First-principles data

gas-phase DEA reaction Al(CF3)Cl + e⁻ → Al(CF3)⁻ + Cl / B2GP-PLYP-D3(BJ)//ωB97X-D3(BJ) (remark: not checked against measurements) / thermochemical threshold energy at 0 K: 2.79 eV